Rb2Te2 (Immm)
functional: r2SCAN+rVV10
magnetic moment: 0.00 μB/atom

CuGaSiSe4 (I-4)
functional: r2SCAN+rVV10
bulk modulus: 51 GPa